Simulation summary

When AlSc3YN5 (Imm2) is calculated with PBE (remark: doubtful: the cell and its end members may not have kept one structure), the mixing energy relative to YSc4N5 and YAl4N5 in the Immm structure is 36.08 meV/atom.